Calculated properties

A neutral missing Li atom (V_Li) (site 2 of 2) in rhombohedral NbTaLi₂O₆ (R3) (40-atom cell) was studied in DFT-PBE, where its net spin moment of the cell equals 1 μB and its largest spin moment on one atom equals 0.133 μB.